First-principles data

Within rev-vdW-DF2 with HSE06 band edges, an interstitial Au atom (Au_i) in YAG (Y3Al5O12) (atoms exchanged with reservoirs of the pure elements) (remark: a lower state may be missing; not checked against measurements) is found to have an E_form (EF at midgap) of 6.46 eV and a lowest-formation-energy charge state at midgap of 1 e.

Within HISS + one-dimensional multiphonon theory with HSE06 coupling, P substituting for O (PO) in wurtzite ZnO (overall spin moment 1 μB when the defect charge is +2, 0 μB when it is +1) (remark: one charge is never the lowest (negative U); from an extrapolated curve; depends on where the coupling is taken; such values missed their lab check badly, and real capture can be far faster) is found to have a direct multiphonon hole capture cross-section at 300 K, charge state +1 of 2.8e-20 cm².

an individual tin atom adsorbed on Si(111) whose outermost atoms are each terminated by one chlorine atom was studied in r2SCAN+rVV10 (remark: this method missed its lab check on metal adatoms; the adatom is metastable, as it's lower once it enters or rearranges the surface), where its energy change on adsorbing an isolated atom on the surface (negative if bound) equals -0.883 eV.

A surface Al atom (bonded to 3 N; 2.0 Å below the adsorbate-free surface's top heavy atom) beside intact adsorbed MoO2Cl2 on AlN(0001), with three F for every four top Al atoms (coverage 1.00 per nm²) was studied in r2SCAN ΔSCF on r2SCAN+rVV10 geometries (remark: its lab check passed, but had no case like this; the slab has an unscreened polarization field; the slab's own field lowers the top's lines by roughly 0.55 eV against the substrate's; a bond of the surface opens), where its Al 2p3/2 relative binding energy (substrate line set to zero) equals 0.70 eV and its initial-state contribution to the Al 2p3/2 core-level shift relative to the substrate peak equals 0.52 eV.